First-principles data

AlB2-type vanadium diboride in P6/mmm was studied in GGA-PBEsol, where its minimum optical phonon frequency ω_min at the Γ point (imaginary modes negative) equals 487.4 cm-1.
Within GGA-PBE, AlBiGa2N4 in Pm is found to have a minimum optical phonon frequency ω_min at the Γ point (imaginary modes negative) of 82.67 cm-1.
Within SevenNet-0 (machine-learned potential), HfO6Sc2Sr in P4/mmm is found to have a minimum optical phonon frequency ω_min at the Γ point (imaginary modes negative) of -282.0 cm-1.
1T-hafnium(IV) selenide in P-3m1 (-1.5% uniaxial strain along [11-20]) was studied in DFT-LDA, where its minimum optical phonon frequency ω_min at the Γ point (imaginary modes negative) equals 98.17 cm-1.
Within PET-MAD-S 1.6 (machine-learned potential), AuBaLaSi3 in Amm2 is found to have a minimum optical phonon frequency ω_min at the Γ point (imaginary modes negative) of 39.84 cm-1.
Within PBE+D3(BJ), WMo3S8 in Pmm2 is found to have a minimum optical phonon frequency ω_min at the Γ point (imaginary modes negative) of 34.05 cm-1.
Tl2DyCuCl6 in Fm-3m was studied in SevenNet-l3i5 (machine-learned potential), where its minimum optical phonon frequency ω_min at the Γ point (imaginary modes negative) equals -52.22 cm-1.
orthorhombic nickel monosilicide in Pnma was studied in GGA-PBE, where its minimum optical phonon frequency ω_min at the Γ point (imaginary modes negative) equals 149.4 cm-1.
Within GGA-PBE, ZnGeN2 (zinc germanium dinitride) in P3m1 is found to have a minimum optical phonon frequency ω_min at the Γ point (imaginary modes negative) of 119.1 cm-1.
HfSSi in P4/nmm (on the lattice of HfSiSe) was studied in PBE+D3(BJ), where its minimum optical phonon frequency ω_min at the Γ point (imaginary modes negative) equals 93.63 cm-1.
Within GGA-PBEsol, MgCdTe2 in P3m1 is found to have a minimum optical phonon frequency ω_min at the Γ point (imaginary modes negative) of 31.49 cm-1.
Cd2SSe in P3m1 was studied in GGA-PBEsol, where its minimum optical phonon frequency ω_min at the Γ point (imaginary modes negative) equals 36.92 cm-1.
Experimentally, ZrO2 (phase not stated) has an electronic permittivity of 4.8 (from refractive index squared) and a refractive index of 2.13. Within GGA-PBEsol, ZrO2 (zirconium oxide) in Pca21 is found to have a minimum optical phonon frequency ω_min at the Γ point (imaginary modes negative) of 124.1 cm-1, an average ε∞ of 5.522 and a n_avg (long-wavelength limit, mean over directions) of 2.350.
Within GGA-PBE, SnZrO3 in Pm-3m (at 5 GPa) is found to have a minimum optical phonon frequency ω_min at the Γ point (imaginary modes negative) of -180.7 cm-1.
Bi2O4RbTl in C2 was studied in SevenNet-0+D3(BJ) (machine-learned potential), where its minimum optical phonon frequency ω_min at the Γ point (imaginary modes negative) equals 46.70 cm-1.
Within rVV10, BiCl (bismuth(I) chloride) in C2/m is found to have a minimum optical phonon frequency ω_min at the Γ point (imaginary modes negative) of 27.91 cm-1.